Computed values

tetragonal strontium titanium oxide [I4/mcm], Mo on the Ti site, charge 0, spin 1, about C4h symmetry, nucleus: Mo with 6 O at 1.96 to 2.02 Å, part of the defect and with the most spin
functional: PBEsol on HSE06 geometries
remark: some of the distortion may be the host's own
N↑ − N↓ in the atom's Voronoi cell: 0.878 electrons

bare Ru(0001), ordered monolayer of the phosphonic acid C10H6F17O3P (R-PO(OH)2 → RPO3H* + ½ H2, R = 1H,1H,2H,2H-perfluorodecyl), 3.17 molecules per nm², 2 per cell
functional: rev-vdW-DF2
remark: this kind of calculation missed its lab check; such changes were mostly too negative
work-function modification Δϕ due to the coating: -0.55 eV

Co [Fm-3m], free-standing 0.47 nm diameter [111] nanowire, 10 atoms per repeat
functional: RPBE on rescaled PBEsol geometries
remark: not checked against measurements; partly reconstructed from the ideal cut
per-atom excess energy E_exc vs. bulk (0 K): 1.302 eV per atom
excess energy per unit nominal surface area at 0 K: 2.24 J m⁻²

hydroxylated (001) surface of anatase TiO2 with 4.7 terminal OH groups per nm², surface Ti atom (bonded to 6 O; 1.5 Å below the adsorbate-free surface's top heavy atom) beside intact adsorbed BuPO3H2, coverage 0.78 per nm²
functional: r2SCAN ΔSCF on r2SCAN+rVV10 geometries
remark: its lab check passed, but had no case like this; the real surface's full reconstruction is left out; its calibration, in a metal, may not carry over; less sure for a transition metal in a compound
Ti 2p3/2 binding energy (referenced to the vacuum level of the adsorbate-free surface, calibrated to one measured line): 463.06 eV

zinc-blende-type Al0.75Sc0.25N alloyed with Zn and Hf at cation fractions of 4.17% and 4.17%, respectively, stress-free, one quasi-random Al32Sc12Hf2Zn2N48 cell
functional: r2SCAN+rVV10
effective coordination number of Hf: 4.0
average bond distance of Hf to its bonded neighbors: 2.043 Å
effective coordination number of N: 3.8
average bond distance of N to its bonded neighbors: 1.945 Å

reaction Cu(hfac)(vtms)* → Cu(vtms)* + hfac* on Al-terminated θ-CuAl2(001) precovered with 5.5 C2H5 per nm², 1.83 nm² cell, hfac: hexafluoroacetylacetonate, vtms: vinyltrimethylsilane, SiC5H12
functional: optB88-vdW//rev-vdW-DF2
remark: the same calculation in rev-vdW-DF2 missed its lab check on clean surfaces' barriers; the surface itself rearranges; the layer rearranges into a higher form than its reference, and a lower one may exist; any barrier to entering the layer is left out; no saddle was found on the path
peak energy of the proposed reaction pathway with respect to the gaseous reactant: -0.04 eV

polar orthorhombic (Pca21) Hf0.5Zr0.5O2 with Be on 3.12% of the cation sites and compensating vacancies on 1.56% of the O sites, (001) film at +2% biaxial strain, one quasi-random Zr16Hf15BeO63 cell, uniform polarization reversal with oxygen crossing the cation planes, through Pbcm
functional: r2SCAN
remark: the same calculation in r2SCAN+rVV10 missed its lab check; real films switch at far lower fields
intrinsic switching field from the maximum slope of the energy path, forward: 15.4 MV/cm
intrinsic Ec from the steepest slope of the path (backward): 15.0 MV/cm

monoclinic hafnium dioxide, complex of H at an interstitial site and Ba on the Hf site, charge -1
functional: r2SCAN
Bader effective charge of an individual Hf atom at a distance of 2.9 Å from the defect center: 2.64 e
Bader effective charge of an individual O atom at a distance of 3.1 Å from the defect center: -1.28 e
Bader effective charge of an individual Hf atom at a distance of 3.2 Å from the defect center: 2.63 e
Bader effective charge of an individual O atom at a distance of 3.3 Å from the defect center: -1.36 e
Bader effective charge of an individual O atom at a distance of 3.5 Å from the defect center: -1.33 e
Bader effective charge of an individual O atom at a distance of 3.7 Å from the defect center: -1.35 e

gas-phase reaction Ru(iPr-amd)2(CO)2 → Ru(iPr-amd)(CO)2 + iPr-amd, iPr-amd: N,N'-diisopropylacetamidinato
functional: a collision-limit estimate on ωB97M-V//PBE0-D3(BJ)
remark: not checked against measurements
log₁₀ of the upper-bound high-pressure-limit rate coefficient in s⁻¹ at 400 °C: -1.8

4H-carborundum, complex of Mg on the Si site and C on the Si site, 4H polytype, charge 0, spin 1, on the hexagonal site of Si and the quasi-cubic site of Si, about C1 symmetry, nucleus: Si with 4 C at 1.82 to 1.89 Å, 1.86 Å from the atom with the most spin
functional: HSE06
remark: the ground state is unsure
N↑ − N↓ in the atom's Voronoi cell: 0.009 electrons
site-projected net spin of s character (PAW sphere): -0.005 electrons
p-orbital spin population in the atom's PAW sphere: -0.011 electrons
d-orbital spin population in the atom's PAW sphere: 0.015 electrons

Al atom inserted into amorphous GeS2, charge 0, mean over cells
functional: r2SCAN
remark: a learned potential made the glass; charge or spin leaves the guest in some cells; the guest binds to a flaw of the glass in some cells
QTAIM charge of Al at the start of migration: 2.35 e
M_tot at the migration IS: 1 μB
shortest interatomic distance to Al in the initial state of migration: 2.21 Å
strain energy of the amorphous host at the initial state of the hop: 3.46 eV

interstitial F at the coincidence interface of Si-terminated CoSi2(111) with N-terminated WC-type TaN(0001), one solute atom per 0.86 nm², matched at 7:12 surface cells, rotated by 10.9°, TaN strained by -2.2% and -2.2%
functional: r2SCAN
remark: not checked against measurements; an idealized interface, with no sites tried inside the TaN; a lower structure may exist; the clean interface may be only metastable
segregation energy from its most stable form, which pushes one Co off its site into an interstice, in bulk CoSi2 (negative if bound) (most stable site): -1.81 eV

SiH2I2 adsorbed on the Ru/Si-terminated (110) facet of RuSi with CsCl-type structure at an Si precoverage of 14.4 per nm², 0.97 nm² cell
functional: RPBE//rev-vdW-DF2
remark: the same calculation in rev-vdW-DF2 missed its lab check on clean surfaces; it may split as it lands; it binds differently on the clean surface
weakening of adsorption relative to the clean surface (positive if weaker): 1.02 eV

H_i near the interfaces of the HfO2/SiO2/Si(001) stack, 0.5 Å into the amorphous SiO2 from interface 4, the lower (001) face of Si against SiO2, bonded to 1 O at charge +1, bonded to 1 Si at charge -1, Fermi level at the VBM of Si, against H2 molecules
functional: r2SCAN
remark: one site in one model; its rebonding leaves an atom further out short of a bond; not checked against measurements
formation energy (q = 0): 1.42 eV

GaN (gallium(III) nitride), complex of Mn on the Ga site and Be on the Ga site, charge -1, spin 2, about Cs symmetry, nucleus: Ga with 4 N at 1.92 to 1.96 Å, 3.23 Å from the atom with the most spin, mean of 2 alike
functional: DD-PBE0 on HSE06 geometries
remark: the isotropic part lacks core polarization
gallium-69 contact hyperfine constant: 9.84 MHz
⁶⁹Ga anisotropic hyperfine parameter b (A∥ = a + 2b): 0.68 MHz

Sr-doped wurtzite Zn0.67Mg0.33O with Sr on 16.7% of cation sites, stress-free, one quasi-random Zn24Mg16Sr8O48 cell, uniform polarization reversal through the layered hexagonal structure
functional: PBEsol
remark: the same calculation in r2SCAN+rVV10 missed its lab check; real films switch at far lower fields
intrinsic switching field from the maximum slope of the energy path, forward: 11.5 MV/cm
intrinsic Ec from the steepest slope of the path (backward): 13.0 MV/cm

reaction Al(CH3CH(CH2)CH3)2(Me-amd)* → Al(CH3CH(CH2)CH3)(Me-amd)* + CH3CH(CH2)CH3* on Al/Cu-terminated η2-CuAl(001) (axes b < c < a), Me-amd: N,N'-dimethylacetamidinate
functional: optB88-vdW//rev-vdW-DF2
remark: this method puts whole depositions too far uphill
surface reaction energy ΔE, each adsorbate in its own cell: -0.98 eV

substitutional Co on Sc sites at the Al3Sc(111)/TiN(111) interface (Ti-terminated TiN), most stable site, one solute atom per 0.87 nm², matched at 1:4 surface cells, rotated by 0°, TiN strained by -3.4% and -3.4%
functional: r2SCAN
remark: an idealized interface, with no sites tried inside the TiN
shortest Co-Al distance from the solute: 2.56 Å
shortest Co-Ti distance from the solute: 3.12 Å
Bader charge on the Co solute atom: -1.26 e
Hirshfeld-partitioned magnetic moment of solute Co: 1.39 μB
atomic volume of the Co solute (Voronoi): 15.6 Å^3

gas-phase ligand exchange Ru(CH3)Cp(CO)2 + AlCl3 → RuCpCl(CO)2 + Al(CH3)Cl2
functional: PW6B95-D3(BJ)//ωB97X-D3(BJ)
remark: not checked against measurements
ΔrH(298 K): 36.6 kJ/mol

H2* → 2 H* on the (111) facet of Al3Sc, Al/Sc-terminated and precovered with 8.6 Cl per nm², 1.16 nm² cell
functional: rev-vdW-DF2
remark: not checked against measurements
surface reaction energy ΔE, each adsorbate in its own cell: -0.52 eV

GaAlAs2 (space group P-4m2) with 6.25% of the As atoms replaced by Si (1.4×10²¹ cm⁻³), ordered alloy, periodic array of neutral dopants, at the undoped r2SCAN lattice, no spin-orbit coupling
functional: TASK on r2SCAN geometries
remark: not checked against measurements
hole–dopant coupling strength (RMS matrix element × cell volume, Δk = 0.78 Å⁻¹, 0.23 eV from the VBM): 110 eV Å³

α-cristobalite SiO2(101) with 4.9 Q³ silanols/nm², surface O atom (bonded to Si, and to Fe of the adsorbate; 0.3 Å below the adsorbate-free surface's top heavy atom) beside the adsorbed product of the step O-H* + Fe(iPr-amd)2 → O-Fe(iPr-amd)* + HiPr-amd (iPr-amd = N,N'-diisopropylacetamidinato), coverage 0.61 per nm²
functional: PBEsol ΔSCF on r2SCAN+rVV10 geometries
remark: its lab check passed, but had no case like this; the product may have lower forms
O 1s binding energy (referenced to the vacuum level of the adsorbate-free surface, calibrated to one measured line): 535.99 eV
O 1s chemical shift referenced to the substrate's own O 1s line: -1.95 eV

Ni(CH2CHCH2)2(ads) on (Al,Ni)-terminated NiAl(110) with H preadsorbed at 10.7 nm⁻², 0.94 nm² cell
functional: rev-vdW-DF2
remark: the layer rearranges into a higher form than its reference, and a lower one may exist
Bader net charge Q_ads: -1.28 e
Δφ on adsorption: -0.39 eV
highest-frequency harmonic mode of the adsorbate: 3137 cm-1

the gas-phase protolysis GeH(NH2)3 + NH3 → Ge(NH2)4 + H2
functional: PBE0-D3(BJ)//ωB97X-D3(BJ)
ΔrH(298 K): -14.2 kJ/mol